{"compound": "Ru(0001) surface with a 1/4 ML p(2×2) oxygen adlayer in hcp hollow sites", "system": "surface Ru atom (bonded to H, O and 9 Ru, and to C of the adsorbate; 1.0 Å below the adsorbate-free surface's top heavy atom) beside the adsorbed product of the step RuCp2 → C10H9Ru* + H* (RuCp2 dissociates at a C-H bond of a ring), coverage 0.99 × 10¹⁴ cm⁻²", "method": "r2SCAN ΔSCF on r2SCAN+rVV10 geometries", "remark": "its lab check passed, but had no case like this; the product may have lower forms", "Ru 3d5/2 XPS peak position on a Fermi-referenced binding-energy scale calibrated with one measured line [eV]": 280.24, "ΔEB(Ru 3d5/2) relative to the substrate line [eV]": 0.25, "initial-state part of BE(Ru 3d5/2) − BE(substrate Ru 3d5/2) [eV]": 0.24, "screening component of the substrate-referenced ruthenium 3d5/2 binding-energy shift [eV]": 0.01}
{"compound": "amorphous In-Ga-Zn oxide (In:Ga:Zn = 2:2:1)", "system": "O atom (bonded to 2 Ga and 1 Zn at 1.84 to 1.92 Å), defect-free, quenched sample 1", "method": "r2SCAN with semicore states", "remark": "such values missed their lab check; a learned potential made the glass", "NQCC C_Q for ¹⁷O [MHz]": 5.02}
{"compound": "the product complex of the gas-phase ligand exchange AlH(CH3)2 + Al(C2H5)3 → Al(C2H5)(CH3)2 + AlH(C2H5)2", "system": "singlet", "method": "PBE0-D3(BJ)//ωB97X-D3(BJ)", "remark": "not checked against measurements", "enthalpy relative to the separated reactants at 298 K [kJ/mol]": -127.0}
{"compound": "polar orthorhombic (Pca21) ZrO₂ with Ba on 6.25% of the cation sites and W on 6.25% of the cation sites", "system": "zero stress, single Zr₂₈Ba₂W₂O₆₄ SQS, single domain, axis 1 ∥ long axis, axis 3 ∥ P (fluorite reference)", "method": "HSE06", "remark": "not checked against measurements; the polar phase is strongly distorted", "elastic modulus C11 [GPa]": 189, "elastic modulus C22 [GPa]": 297, "elastic modulus C33 [GPa]": 328, "elastic modulus C23 [GPa]": 115, "elastic modulus C13 [GPa]": 58, "elastic modulus C12 [GPa]": 76}
{"compound": "amorphous In-Ga oxide (In:Ga = 3:1)", "system": "In atom (with a share of the trapped electrons; neighbours O at 2.19, 2.20, 2.27, 2.42 and 2.44 Å; nearest metal In at 2.97 Å; 2.66 Å from the defect) at interstitial H (charge -1; as a hydroxyl; nearest metals In at 2.5 Å, In at 2.7 Å, In at 2.7 Å, In at 2.7 Å and In at 2.8 Å)", "method": "r2SCAN", "remark": "not checked against measurements; a learned potential made the glass; it may ionize in a larger cell; metals trap two of the electrons, and in HSE06 such forms are almost never as stable as charge +1; without the cell's charged background, about 0.2 eV higher per unit of positive charge; with the core hole its sign may differ", "initial-state In 1s binding energy relative to the average for indium in the defect-free film [eV]": 0.24, "initial-state indium 1s core-electron binding energy minus that of the same atom without the defect [eV]": -0.01}
{"compound": "a-HfO₂ slab with 6.7 surface OH per nm²", "system": "reaction ZrCl4 → ZrCl3* + Cl*, supercell area of 1.19 nm²", "method": "r2SCAN+rVV10", "remark": "not checked against measurements; one patch of a glass that a learned potential made", "reaction energy from the separated reactants to the adsorbed products [eV]": -2.29}
{"compound": "freestanding (111)-oriented film of cubic ZrO₂ (P-43m, 5 cation layers thick)", "system": "symmetry-restricted, without adsorbates", "method": "r2SCAN+rVV10", "remark": "this method missed its lab check; keeps its phase only while its symmetry is held", "expansion (+) or contraction (−) of the 1–2 cation layer spacing relative to bulk (numbering starts at the face with the higher vacuum level) [%]": -1.7, "expansion (+) or contraction (−) of the 2–3 cation layer spacing relative to bulk (numbering starts at the face with the higher vacuum level) [%]": 0.1, "expansion (+) or contraction (−) of the 3–4 cation layer spacing relative to bulk (numbering starts at the face with the higher vacuum level) [%]": 0.0, "expansion (+) or contraction (−) of the 4–5 cation layer spacing relative to bulk (numbering starts at the face with the higher vacuum level) [%]": -1.7}
{"compound": "4H-SiC", "system": "C self-interstitial (Cᵢ), polytype 4H, defect charge 0, total spin 1, point group close to Cs", "method": "DD-PBE0 on HSE06 geometries", "N↑ − N↓ summed over all C atoms [electrons]": 1.60, "N↑ − N↓ summed over all Si atoms [electrons]": 0.40}